Calculated properties

ordered InSe0.5S0.5 (P-6m2, No. 187) by PBE+D3(BJ) (remark: without LO-TO splitting) => top zone-centre optical mode 273 1/cm